B1-phase AlN with In occupying 16.7% of cation sites (relaxed lattice parameters and positions (zero stress), one Al40In8N48 SQS, no configurational averaging) was studied in HSE06 on r²SCAN+rVV10 geometries (remark: this method missed its lab check), where its calculated band gap (counting any defect levels) equals 4.9 eV. Within hybrid DFT (HSE06), Sb replacing Be in wurtzite BeO (space group P6_3mc) (net charge +1 e) is found to have a distance from Sb to O (the 3 nearest O) of 1.99 Å, a stretching force constant between Sb and O (the 3 nearest O) of 16.9 eV/Å², a distance from Sb to O (the 4th nearest O) of 2.16 Å and a stretching force constant between Sb and O (the 4th nearest O) of 5.5 eV/Å². gaseous GaMe(OtBu) (name: (tert-butoxo)(methyl)gallium) was studied in binary-encounter-Bethe (BEB) theory on Hartree-Fock orbitals with an ωB97M-V threshold (remark: not checked against measurements), where its total electron-impact ionization cross section at 50 eV equals 16.6 Å², its total electron-impact ionization cross section at 70 eV equals 17.9 Å², its total electron-impact ionization cross section at 100 eV equals 17.6 Å², its total electron-impact ionization cross section at 200 eV equals 14.2 Å², its total electron-impact ionization cross section at 500 eV equals 8.60 Å² and its total electron-impact ionization cross section at 1000 eV equals 5.31 Å². Pt on Ga's site in InGaZnO4 (space group P2/m) (with its cations ordered, net spin 1 μB at charge 0 and 0 μB at charge -1) was studied in HISS (remark: such values missed their lab check), where its relaxation energy (charge 0, from the geometry of charge -1) equals 1.36 eV, its Huang Rhys factor (charge 0, from the geometry of charge -1) equals 37, its effective phonon energy (charge 0, along the 0/-1 configuration coordinate) equals 34 meV, its relaxation energy (charge -1, from the geometry of charge 0) equals 1.32 eV, its Huang Rhys factor (charge -1, from the geometry of charge 0) equals 49 and its effective phonon energy (charge -1, along the 0/-1 configuration coordinate) equals 23 meV. Within CCSD(T)//ωB97X-D3(BJ), gas-phase AlCl3⁺ production via e⁻ + AlCl3(NH3) → AlCl3⁺ + NH3 + 2e⁻ (remark: not checked against measurements) is found to have a thermochemical threshold energy at 0 K of 13.11 eV. Er replacing Si in zinc-blende GeSi (chemical potentials referenced to the elemental phases) was studied in hybrid DFT (HSE06) (remark: not converged with the cell's size; the guest's 4f shell is frozen; not checked against measurements), where its formation energy with Fermi level at valence band top (charge +1) equals 1.79 eV and its formation energy with Fermi level at valence band top (charge 0) equals 2.01 eV. Within r²SCAN+rVV10, zb-Al0.67Sc0.33N:In with In on 8.33% of cation sites (relaxed lattice parameters and positions (zero stress), one Al28Sc16In4N48 SQS, no configurational averaging) is found to have a volume per cation site of 24.01 Å³. Within scalar-relativistic PBE0, the isolated neutral Tc–W diatomic system (most stable electronic state found, E = 0 for the dissociated atoms) (remark: not checked against measurements; lacks spin-orbit coupling, which matters here) is found to have an interaction energy (1.8 Å apart) of -2.122 eV and an interaction energy (2 Å apart) of -3.300 eV. Within transition-state theory on rev-vdW-DF2//r²SCAN+rVV10, the reaction [C4H9O3P]H* + Hf(MeCp)2Me(OMe) → [C4H9O3P]Hf(MeCp)2(OMe)* + CH4 (Hf(MeCp)2Me(OMe) = methoxo(methyl)bis(methylcyclopentadienyl)hafnium) at a full inhibitor layer of butylphosphonic acid (bound by BuPO3H2 → PC4H10O3* + ½ H2; 5.4 per nm²), less one molecule per cell, on clean Cu(111) surface (1.48 nm² surface unit cell, gas-phase pressure of 10 Pa) (remark: not checked against measurements; the reference layer relaxed to a lower form; with estimated vibrations) is found to have a Arrhenius activation energy of the reaction from the adsorbed state (250 °C) of 2.41 eV, a log10 of the rate constant of the reaction from the adsorbed state in s⁻¹ (250 °C) of -11.6, a log10 of the reverse rate constant in s⁻¹ (250 °C) of 6.6 and a log10 of the reaction probability per collision (250 °C) of -26.4. An O atom (bonded to 2 In and 1 Zn; to 2 In and 2 Zn without the defect; 3.66 Å from the defect) at interstitial H (charge +1; as a hydroxyl; nearest metals In at 2.5 Å, Zn at 2.7 Å, In at 2.8 Å, Ga at 2.9 Å and In at 3.1 Å) in amorphous 2:1:2 indium-gallium-zinc oxide was studied in HSE06 on r²SCAN geometries (remark: such values missed their lab check; a learned potential made the glass), where its quadrupole coupling C_Q of ¹⁷O equals 5.07 MHz. Within RPBE + Boltzmann transport with electron-phonon scattering, fluorite-type CoSi2 (space group Fm-3m) (remark: the same calculation in r2SCAN missed its lab check) is found to have a phonon-limited resistivity at 295 K of 10.5 μΩ cm and an electron mean free path at 295 K, as ρλ over the phonon-limited resistivity of 9.03 nm. An In atom (bonded to 5 O at 2.10 to 2.24 Å) in amorphous In-Ga-Zn oxide (In:Ga:Zn = 3:2:1) (defect-free, quenched sample 2) was studied in HSE06 on r²SCAN geometries (remark: such values missed their lab check, which had only other elements; a learned potential made the glass), where its quadrupole coupling C_Q of ¹¹⁵In equals 243 MHz. the aqueous reaction H2O + Sc(OH)2(OScF2(H2O))(H2O) → ScF2(OH)(H2O) + Sc(OH)3(H2O) (undissociated molecules at 1 mol/L in pure water, no explicit solvent) was studied in PBE0-D3(BJ)/SMD//B3LYP-D4 (remark: checked against only a few measurements), where its Gibbs energy of reaction at 25 °C equals 39.1 kJ/mol. Si replacing Sn in α-SnO (space group P4/nmm) was studied in hybrid DFT (HSE06) (remark: an unsure finite-size correction; a less sure level; a charge may not be stable; unreliable, as a larger cell changes the relaxation energy greatly; this method missed its lab check on levels), where its mean phonon energy (hole capture at charge +1) equals 27 meV. N occupying the oxygen site in amorphous 2:3:1 In-Ga-Zn oxide (charge +1, as N bonded to an O, with O bonded to In at 2.14 Å, In at 2.21 Å, and N bonded to Ga at 1.89 Å, Ga at 1.95 Å, In at 2.23 Å) was studied in DFT (r2SCAN) (remark: a learned potential made the glass), where its O-N bond length equals 1.498 Å, its highest harmonic wavenumber of the defect's atoms, with the host held equals 843 cm-1, its Bader charge of that O equals -0.87 e and its Bader charge of that N equals -0.93 e. Within r²SCAN + Boltzmann transport with a constant mean free path, Ni1 P1 Pd1 (space group P-62m) (relaxed using the r2SCAN functional) (remark: this method missed its lab check; a component's sign depends on the scattering that is assumed) is found to have an ordinary weak-field Hall coefficient at 295 K (negative if electron-like) (field along a) of 1.11 ×10⁻¹⁰ m³/C, an ordinary weak-field Hall coefficient at 295 K (negative if electron-like) (field along c) of 1.13 ×10⁻¹⁰ m³/C and an ordinary weak-field Hall coefficient at 295 K (negative if electron-like) (averaged over directions) of 1.12 ×10⁻¹⁰ m³/C.